Computed values

| crystal | space group | system | theory | remark | result |
|---|---|---|---|---|---|
| barium strontium aluminum arsenide Ba2SrAl2As4 | C2/m | - | r2SCAN+rVV10 | - | high-frequency edge of the phonon DOS 384 cm^-1; first moment of the normalized phonon density of states 154 cm^-1; Debye characteristic temperature from the first moment of the phonon spectrum 295 K; largest phonon DOS gap 35 cm^-1; energy of zero-point lattice vibrations 28.6 meV atom⁻¹; constant-volume specific heat capacity at 298 K 0.296 J g⁻¹ K⁻¹ |
| BaScF5 | C2/c | electrons | r2SCAN with spin–orbit coupling | The electrons are so heavy that they may hop rather than move in bands, which the calculation assumes | maximum power factor divided by relaxation time at 300 K 6.7 ×10¹⁰ W/(m K² s); maximum power factor divided by relaxation time at 600 K 6.8 ×10¹⁰ W/(m K² s); maximum power factor divided by relaxation time at 900 K 5.9 ×10¹⁰ W/(m K² s) |